Within DFT-PBE, ordered PbSe0.5Te0.5 in P4/mmm, #123 (uniaxial strain ε = -0.75% along [110]) (remark: doubtful: the gap is so narrow that the bands may be inverted) is found to have an electron effective mass of 0.13 m_e.
ordered PbS0.75Se0.125Te0.125 in R-3m, #166 (uniaxial strain ε = -0.5% along [0001]) was studied in DFT-PBE (remark: doubtful), where its electron effective mass equals 0.15 m_e.
Within DFT-PBE, InAl2Sb2As in Imm2 is found to have an electron effective mass of 0.07 m_e.
Within DFT (LDA), h-BN is found to have an electron effective mass of 0.50 m_e.